First-principles data

compound	symmetry	case	theory	remark	result
freestanding (010)-oriented HfO2 thin film 6 cation layers thick, cut from the ferroelectric orthorhombic Pca2_1 phase	-	polar axis along c, 3 H2O adsorbed on each surface per 26 Å² cell	one-shot HSE06 on r2SCAN+rVV10 orbitals and geometries	not checked against measurements; some molecules are loosely bound and turn easily; sensitive to the arrangement of H; the k-mesh can miss a band edge	electron affinity (EA) from the bulk conduction band minimum, higher-vacuum-level face 0.94 eV; electron affinity (EA) based on the bulk conduction band edge, on the side where the vacuum level is lower 0.90 eV
gas-phase dissociation BH(NMe2) → B(NMe2) + H	-	-	PBE0-D3(BJ)//ωB97X-D3(BJ)	not checked against measurements	bond strength (BDE, 0 K) 3.14 eV
OH/H2O-terminated GaN(0001) (3:1, one ligand on every top Ga) after OH-to-Cl exchange at 8.6 sites/nm²	-	reaction OH(surface) + 1/2 Cl2(g) → Cl(surface) + 1/2 O2(g) + 1/2 H2(g), A = 1.05 nm² per surface cell	r2SCAN+rVV10	not checked against measurements; a rebuilt layer, which a real surface needn't reach; the polar slab has an unscreened field; the starting surface has a lower form	mean reaction energy between zero coverage and this coverage 1.26 eV
LaPd2In	P63/mmc	r2SCAN-optimized geometry	LAK	-	average Fermi velocity 6.52 ×10⁵ m/s